Calculated properties

When N2 W1 Zr1 in P4/mmm (at 4.5 GPa) is calculated with DFT (PBE), the density of states N(E) averaged over approximately E<sub>F</sub> ± 0.2 eV is 0.521 states/eV per atom and the mean Fermi speed is 6.055 10⁵ m/s.

We ran DFT (PBEsol) on L12 Ag<sub>3</sub>Au in Pm-3m and found that its density of states N(E) averaged over approximately E<sub>F</sub> ± 0.2 eV is 0.262 states/eV per atom and its mean Fermi speed is 10.76 10⁵ m/s.